{"compound": "w-AlN", "system": "pair made of Si on the Al site and Mg on the Al site, C1 geometry, q = +1", "method": "RPBE at r2SCAN's lattice", "average Si–N bond length over 4 bonds to the defect Si [angstrom]": 1.774}